Within GGA-PBEsol, Pb3Zn2Se2Te3 (R3m) (remark: doubtful: the gap is so narrow that the bands may be inverted) is found to have a mh* (harmonic average over directions) of 0.322 m_0.
Cd6Te5Se (P31m) was studied in r²SCAN, where its mh* (harmonic average over directions) equals 0.250 m_0, its maximum zone-centre phonon frequency ω_max of the modelled cell equals 171.4 cm-1 and its ΔE_mix vs. P63mc CdSe and P63mc CdTe equals 4.893 meV per atom.
Within GGA-PBEsol, SrBeSbH (P3m1) is found to have a mh* (harmonic average over directions) of 0.622 m_0, a G_VRH of 42.40 GPa, a Young's modulus E in the Hill approximation of 100.4 GPa, a single-crystal elastic constant C11 of 130.2 GPa and a single-crystal elastic constant C12 of 26.47 GPa.
Within GGA-PBEsol, Sr2AgP (R-3m) (remark: doubtful: two programs disagree under PBEsol) is found to have a mh* (harmonic average over directions) of 2.224 m_0.